Calculated properties

Q: What does RPBE on rescaled r2SCAN geometries give for the Ni-O pair (Ni on Mo's site and interstitial O) in Mo (space group Im-3m) (108-site supercell, 1.95 Å apart, sharing no host neighbours, O beside 5 Mo) (remark: not checked against measurements; the interaction reaches far, so further shells and periodic images may matter)?
A: The E<sub>b</sub> (positive if bound) is 1.009 eV.